Calculated properties

La2GaScO6 (No. 123) / MACE-MPA-0 (machine-learned potential) / volume: 13 Å³/atom